Simulation summary

## trigonal Ba₂Sn₆Bi (P3̄m1)
DFT (r2SCAN) results
formation enthalpy: -0.4 eV per atom